First-principles data

Task: estimate the DFT (PBEsol) result for Ir1 Mo3 (Pm3̄n, cubic) (relaxed using the r2SCAN functional) (remark: the lattice has imaginary phonons at 295 K in one or more functionals).
Answer: average carrier speed at the Fermi level 3.64 ×10⁵ m/s

Q: What does r2SCAN + SOC give for In2 Mg5 (Ibam, orthorhombic) (r2SCAN-optimized geometry with lattice parameters c < a < b)?
A: The average carrier speed at the Fermi level is 8.78 ×10⁵ m/s.

Task: estimate the hybrid DFT (HSE06) result for ZrPd (Cmcm) (r2SCAN structure, axes a < c < b) (remark: the lattice has imaginary phonons at 295 K in one or more functionals).
Answer: average carrier speed at the Fermi level 5.22 ×10⁵ m/s

Q: What does hybrid DFT (HSE06) give for beta-NbPd₃ (Pmmn, orthorhombic) (r2SCAN-optimized geometry with lattice parameters c < a < b)?
A: The average carrier speed at the Fermi level is 4.90 ×10⁵ m/s.

Task: estimate the DFT (PBEsol) result for L12 LaPb3 (Pm-3m) (r2SCAN structure).
Answer: average carrier speed at the Fermi level 8.84 ×10⁵ m/s

Task: estimate the r2SCAN + SOC result for C1 Lu3 Sn1 (Pm3̄m, cubic) (relaxed using the r2SCAN functional).
Answer: average carrier speed at the Fermi level 4.92 ×10⁵ m/s

Task: estimate the DFT (PBEsol) result for As1 Mg1 Pt5 (P4/mmm, tetragonal) (relaxed using the r2SCAN functional).
Answer: average carrier speed at the Fermi level 5.72 ×10⁵ m/s

Q: What does DFT (r2SCAN) give for In1 Se2 Ta1 (P6̄m2, hexagonal) (relaxed using the r2SCAN functional) (remark: the lattice has imaginary phonons at 295 K in one or more functionals)?
A: The average carrier speed at the Fermi level is 6.10 ×10⁵ m/s.